DFT results

cubic Sc₂O₃, Ru interstitial defect (Ruᵢ); r2SCAN with HSE06 band edges (remark: a lower state may be missing; a further charge may be stable); most positive thermodynamically stable charge state 3 e; lowest charge state that is stable 0.00 e
rhombohedral Sb₂Te₃ (space group R3̄m, no. 166), Sr-for-Sb substitution (Sr_Sb); r2SCAN+rVV10 with HSE06 band edges (remark: this method missed its lab check); most positive thermodynamically stable charge state 0.00 e; lowest charge state that is stable -1 e
Al4Sb3As (space group P-43m), I on As's site, an ordered alloy; r2SCAN+rVV10 with HSE06 band edges (remark: a further charge may be stable); most positive thermodynamically stable charge state 2 e; lowest charge state that is stable 0.00 e
MgZn₃Se₄ (space group P4̄3m, no. 215), Li-for-Mg substitution (Li_Mg), ordered alloy; r2SCAN with HSE06 band edges (remark: a further charge may be stable; this method missed its lab check); most positive thermodynamically stable charge state 0.00 e; lowest charge state that is stable -1 e
Al₇BN₈ (space group Cm, no. 8), Cr-for-Al substitution (Cr_Al), ordered alloy, Wyckoff position 4b, coordinated by 4 N at an average distance of 1.90 Å; HSE06 hybrid DFT (remark: a charge may not be stable; this method missed its lab check); most positive thermodynamically stable charge state 3 e
orthorhombic Sb₂S₃, F-for-S substitution (F_S), Wyckoff position 4c, coordinated by 3 Sb at an average distance of 2.75 Å; DD-RSH-CAM (remark: a further charge may be stable; this method missed its lab check); most positive thermodynamically stable charge state 1 e; lowest charge state that is stable -1 e
alpha-Bi₂Te₃, W-for-Bi substitution (W_Bi); r2SCAN+rVV10 with HSE06 band edges (remark: a charge may not be stable; this method missed its lab check); most positive thermodynamically stable charge state 3 e
Al₈SbAs₇ (space group F4̄3m, no. 216), Cl interstitial defect (Clᵢ), ordered alloy; HSE06 hybrid DFT (remark: a lower state may be missing; this method missed its lab check); most positive thermodynamically stable charge state 1 e; lowest charge state that is stable -1 e
Ga₇AlAs₈ (space group F4̄3m, no. 216), Zn interstitial defect (Znᵢ), ordered alloy; DD-RSH-CAM (remark: a further charge may be stable; a lower state may be missing; this method missed its lab check); most positive thermodynamically stable charge state 2 e; lowest charge state that is stable 0.00 e
Ge₄Se₃S (space group P1̄, no. 2), Si interstitial defect (Siᵢ), ordered alloy; DD-RSH-CAM (remark: a charge may not be stable; a lower state may be missing; a further charge may be stable; this method missed its lab check); most positive thermodynamically stable charge state 4 e
GaAl₇N₈ (space group Cm, no. 8), Br-for-N substitution (Br_N), ordered alloy, Wyckoff 4b, NN: 3 Al + 1 Ga, d_avg = 1.90 Å; r2SCAN with HSE06 band edges (remark: a lower state may be missing); most positive thermodynamically stable charge state 2 e; lowest charge state that is stable 0.00 e
BiSbTe₃ (space group P2/m, no. 10), Zn-for-Sb substitution (Zn_Sb), ordered alloy; DD-RSH-CAM (remark: this method missed its lab check); most positive thermodynamically stable charge state 0.00 e; lowest charge state that is stable -1 e
B₄C (space group Cm, no. 8), Mn interstitial defect (Mnᵢ); DD-RSH-CAM (remark: a lower state may be missing; this method missed its lab check); most positive thermodynamically stable charge state 2 e
orthorhombic PbZrO₃, Cu interstitial defect (Cuᵢ); r2SCAN with HSE06 band edges (remark: a lower state may be missing; a further charge may be stable; the carriers may be the host's own); most positive thermodynamically stable charge state 3 e; lowest charge state that is stable -1 e
2H-WSe₂, Ba-for-W substitution (Ba_W); DD-RSH-CAM; most positive thermodynamically stable charge state 0.00 e
zircon-type ZrSiO₄, W-for-Si substitution (W_Si); HSE06 hybrid DFT (remark: a further charge may be stable); most positive thermodynamically stable charge state 2 e
Si₂CN₄ (space group Aea2, no. 41), Cu interstitial defect (Cuᵢ); HSE06 hybrid DFT (remark: a lower state may be missing; a further charge may be stable; this method missed its lab check); most positive thermodynamically stable charge state 2 e
Ge4SeS3 (space group P-1), F on S's site, an ordered alloy, on the 2i site with 3 Ge neighbours at a mean 2.44 Å; HSE06 hybrid DFT (remark: this method missed its lab check); most positive thermodynamically stable charge state 1 e; lowest charge state that is stable -1 e
luzonite Ga₃AlAs₄ (space group P4̄3m, no. 215), Pd-for-Al substitution (Pd_Al), ordered alloy; HSE06 hybrid DFT; most positive thermodynamically stable charge state 1 e; lowest charge state that is stable -2 e
In₃AlAs₄ (space group P4̄3m, no. 215), Pt interstitial defect (Ptᵢ), ordered alloy; r2SCAN+rVV10 with HSE06 band edges (remark: a lower state may be missing); most positive thermodynamically stable charge state 1 e; lowest charge state that is stable 0.00 e
zincblende ZnS (space group F4̄3m, no. 216), Ar interstitial defect (Arᵢ); HSE06 hybrid DFT (remark: the carriers may be the host's own; a lower state may be missing; this method missed its lab check); most positive thermodynamically stable charge state 2 e; lowest charge state that is stable 0.00 e
galena (PbS) (space group Fm-3m), Pd on Pb's site; DD-RSH-CAM (remark: a further charge may be stable; this method missed its lab check); most positive thermodynamically stable charge state 0.00 e; lowest charge state that is stable -2 e
F on S's site in free-standing monolayer WS2 (2H) under 2% biaxial compression; dielectric-dependent range-separated hybrid r2SCAN; maximum stable defect charge q_max 1 e; stable charge state, min. -1 e
Mg₃CdTe₄ (space group P4̄3m, no. 215), B-for-Mg substitution (B_Mg), ordered alloy; HSE06 hybrid DFT (remark: a further charge may be stable; this method missed its lab check); most positive thermodynamically stable charge state 1 e; lowest charge state that is stable -1 e
MgZnO2 (space group Pmc21), Sn on Mg's site, an ordered alloy; DD-RSH-CAM (remark: a further charge may be stable); most positive thermodynamically stable charge state 2 e; lowest charge state that is stable 0.00 e
GaAl₃P₄ (space group P4̄3m, no. 215), Ta interstitial defect (Taᵢ), ordered alloy; HSE06 hybrid DFT (remark: a lower state may be missing; this method missed its lab check); most positive thermodynamically stable charge state 2 e
inverse spinel Zn₂SnO₄ (space group P4₁22, no. 91), Al-for-Sn substitution (Al_Sn); HSE06 hybrid DFT (remark: not checked against measurements); most positive thermodynamically stable charge state 1 e; lowest charge state that is stable -1 e
wurtzite CdSe (space group P63mc), interstitial Ag; r2SCAN+rVV10 with HSE06 band edges (remark: a lower state may be missing); most positive thermodynamically stable charge state 1 e; lowest charge state that is stable 0.00 e
Zn4SeS3 (space group P-43m), interstitial Fe, an ordered alloy; HSE06 hybrid DFT (remark: a lower state may be missing; this method missed its lab check); most positive thermodynamically stable charge state 2 e; lowest charge state that is stable 0.00 e
Ga₃AlP₄ (space group P4̄3m, no. 215), Si interstitial defect (Siᵢ), ordered alloy; DD-RSH-CAM (remark: a lower state may be missing; the guest may have taken a host atom's site; a further charge may be stable; this method missed its lab check); most positive thermodynamically stable charge state 4 e
GaAlSb₂ (space group P4̄m2, no. 115), Cu-for-Al substitution (Cu_Al), ordered alloy; r2SCAN+rVV10 with HSE06 band edges (remark: a charge may not be stable; this method missed its lab check); most positive thermodynamically stable charge state 0.00 e
Aurivillius-phase SrBi2Ta2O9 (space group Cmc21), Er on Ta's site; r2SCAN with HSE06 band edges (remark: a further charge may be stable); most positive thermodynamically stable charge state 0.00 e; lowest charge state that is stable -2 e